Simulation summary

BaSr8Ca4 (space group I4/m), (100) surface, 7.4 Å film; r²SCAN; density of states within about 0.2 eV of the Fermi level: 1.286 states/eV per atom
Ti₂VMo₂, (0001)-oriented film, slab thickness of about 14 Å, indexed in the ordered cell, Ti atoms nearest the surface replaced with Hf; rMS-RPBEl; density of states within about 0.2 eV of the Fermi level: 1.095 states/eV per atom
(110) tetragonal Ta₅W₄Cu surface (space group P4/mmm), 9.1 Å thick layer; r2SCAN+SOC; density of states within about 0.2 eV of the Fermi level: 0.827 states/eV per atom
(100) monoclinic Co₃Pt₄Ni₂ surface (space group C2/m), 7.8 Å thick layer; PBEsol; density of states within about 0.2 eV of the Fermi level: 1.210 states/eV per atom; spin polarisation near the Fermi level: -60.01 %; largest spin moment on one atom: 2.043 μB
cubic MnRuCoSi (space group F-43m); PBEsol; density of states within about 0.2 eV of the Fermi level: 0.540 states/eV per atom; mean Fermi velocity: 1.731 10⁵ m/s; spin polarisation near the Fermi level: 98.17 %; shear modulus (Hill average): 109.1 GPa; Young's modulus (Hill average): 286.6 GPa; elastic constant C11: 359.6 GPa
(110) tetragonal TiIr₂In surface (space group P4/mmm), 10.5 Å thick layer; mBEEF; density of states within about 0.2 eV of the Fermi level: 0.571 states/eV per atom
(001) tetragonal YScAs surface (space group P4/nmm), 15.5 Å thick layer; r2SCAN+SOC; density of states within about 0.2 eV of the Fermi level: 0.875 states/eV per atom
HfMoAs (space group P-62m), (10-10) surface, 12.2 Å film; r2SCAN+SOC; density of states within about 0.2 eV of the Fermi level: 0.539 states/eV per atom
(11-20) rhombohedral Ir₂Co₅ surface (space group R-3m), 3.9 Å thick layer; optB88-vdW; density of states within about 0.2 eV of the Fermi level: 1.679 states/eV per atom; spin polarisation near the Fermi level: -44.16 %; largest spin moment on one atom: 1.861 μB
HfTiAsP (space group P-3m1), (11-20) surface, 9.0 Å film; rev-vdW-DF2; density of states within about 0.2 eV of the Fermi level: 0.586 states/eV per atom
(100) tetragonal YTaGe surface (space group P4/nmm), 6.0 Å thick layer; HSEsol+SOC; density of states within about 0.2 eV of the Fermi level: 0.893 states/eV per atom
(110) monoclinic FeIr₂Ni₈ surface (space group C2/m), 6.8 Å thick layer; r²SCAN; density of states within about 0.2 eV of the Fermi level: 0.922 states/eV per atom; spin polarisation near the Fermi level: -55.05 %; largest spin moment on one atom: 3.262 μB